Calculated properties

orthorhombic Rb2CuPd2S4 [Fmmm] by Boltzmann equation in r2SCAN+rVV10 → relative coherence contribution to the lattice thermal conductivity at 300 K (dispersion-corrected r2SCAN) 6.00 %, mean phonon Γ/ω (r2SCAN+vdW, 300 K) 2.8 %
Re2Si3 [I4/mmm] by vdW-DF-cx → formation energy from the elements -0.35 eV/atom
rhombohedral MgMnGe2O6 [R3], temperature: 300 by r2SCAN+U (remark: without scattering by spins) → largest principal value of the r2SCAN+U BTE lattice thermal conductivity tensor at 300 K 13.38 W/m·K, orientation-averaged κph at 300 K with all elements monoisotopic (Boltzmann transport, r2SCAN with a Hubbard U correction) 12.22 W/m·K, r2SCAN+U phonon thermal conductivity in the a direction at 300 K from Boltzmann transport theory 13.38 W/m·K, b-axis lattice thermal conductivity κl at T = 300 K from Boltzmann transport theory at the r²SCAN+U level 13.38 W/m·K, c-axis lattice thermal conductivity at 300 K from the Boltzmann transport equation with r2SCAN+U 9.46 W/m·K
orthorhombic BaTeF6 [P2_12_12_1] by DFT (r2SCAN) → bulk modulus K 35 GPa